Q: What does HSE06 on r2SCAN geometries give for an O atom (bonded to 2 In and 2 Zn; 2.57 Å from the defect) at an O vacancy (charge 0; the missing O was bonded to 1 In, 2 Ga and 1 Zn; nearest metals Ga at 1.5 Å, Zn at 1.7 Å, Ga at 2.4 Å, In at 2.5 Å and In at 3.5 Å) in a-InGaZnO4 model prepared by cooling at 270 K/ps (remark: such values missed their lab check; a learned potential made the glass)?
A: The ¹⁷O QCC (C_Q) is -1.77 MHz.